First-principles data

monoclinic Au5Ag6Ga (C2/m), neutral Ag on the Au site (next to 6 Ag, 4 Au and 2 Ga), 36-atom supercell, referenced to the pure elements; LDA (remark: doubtful: it includes the strain energy of another functional's geometry); formation enthalpy: 0.05 eV
monoclinic CaTiGe2O7 (C2), P substitutional on O (site 2 of 4), on 1 of 21 sublattice sites; r²SCAN; calculated largest energy gap near the Fermi level: 1.249 eV; calculated electronic gap between occupied and empty levels: 1.249 eV
La4SbSe2S (Imma), (110) surface, 12.2 Å film; HISS; calculated energy band gap: 0.00 eV
In3AlSb4 (P3m1), (11-20) surface, 6.8 Å film; GGA-PBEsol; IP: 4.95 eV
monoclinic Ti3TaC (C2/m); HSE06; average DOS within approximately ±0.4 eV of the Fermi level: 0.631 states/eV per atom
tetragonal Sc5In4Ga (P4/mmm); r2SCAN+SOC; average DOS within approximately ±0.4 eV of the Fermi level: 0.780 states/eV per atom
tetragonal Sr3CaCu2Sb2 (P-4m2); LDA (remark: doubtful: the gap is so narrow that the bands may be crossed or inverted); calculated energy band gap: 0.14 eV
tetragonal Sc5IrNi4(110) surface (P4/mmm), film thickness 8.8 Å; vdW-DF2 (remark: doubtful: it includes the strain energy of another functional's geometry); surface energy per unit area: 1.16 J/m²
orthorhombic ScNiAlO4 (Imma), neutral Sc on the Ni site, 28-atom supercell, referenced to the pure elements; r2SCAN+rVV10 (remark: not the ground state; doubtful: it includes the strain energy of another functional's geometry); formation enthalpy: -4.24 eV
orthorhombic WMoSSe3 (Pmc21), nanosheet, 3 monolayers; HSE06+D3; calculated energy band gap: 1.53 eV
trigonal InSiCN (P3m1); HSE06; volume per atom: 12.5 A^3/atom
Zn2SiO4-II, As substitutional on Zn, on 1 of 8 sublattice sites; DD-RSH-CAM; calculated electronic gap between occupied and empty levels: 3.850 eV; M_tot per cell: 1 μ_B; maximum spin magnetic moment on a single atom: 0.452 μ_B